Simulation summary

Calculations on VGe2Sb (P3m1, #156) (pressurized to 2 GPa) with DFT-LDA yield a computed band gap of 0.00 eV.
Calculations on RuCoPtSi6 (Imm2, #44) ((100)-plane biaxial strain: +0.75%) with LAK yield a volume per atom of 14.5 Å^3/atom.
Calculations on Cd4SeTe3 (Cm) (+1.2% biaxial strain in the (100) plane) with mBJ yield an electron band mass of 0.16 m_e.
Calculations on Ge3Hf3N8 (P-6, #174) with GGA-PBE yield a volume per atom of 15.1 Å^3/atom.
Calculations on Al8P7As (Pmm2, #25) (+2% uniaxial deformation along [010]) with MACE-MPA-0 (machine-learned potential) yield a volume per atom of 21.1 Å^3/atom.
With GGA-PBEsol, we obtain for an isolated sheet of Re3Te2Se2Br an IP of 5.92 eV.
With PET-OMat-S (machine-learned potential), we obtain for CuNiF4 (Cmmm, #65) (+3% uniaxial deformation along [100]) a strain-induced change in total energy of 4.845 meV/atom and an applied uniaxial stress (σ > 0 for tension) of 4.416 GPa.
Calculations on InGa2Al3N6 (Cm, #8) (pressurized to 8 GPa) with GGA-PBE yield a computed smallest valence-to-conduction band gap at the same k-point of 2.163 eV.
With DFT-LDA, we obtain for Mo2SeTe3 (P-3m1, #164) (ordered P-3m1 structure with 20% unlike-atom pairs) an incompressibility of 47 GPa.
Calculations on ScInN2 (P4/mmm, #123) (+1.2% uniaxial deformation along [110]) with GGA-PBEsol yield a strain-induced change in total energy of 1.372 meV/atom and an applied uniaxial stress (σ > 0 for tension) of 3.018 GPa.
Calculations on BaSrTi2O6 (Pm, #6) ((100)-plane biaxial strain: +0.8%) with TPSS yield an orientationally averaged effective hole mass (harmonic average) of 1.162 m_e.
With GGA-PBE, we obtain for Tl2SnF6 (P-3m1, #164) a volume per atom of 18.2 Å^3/atom.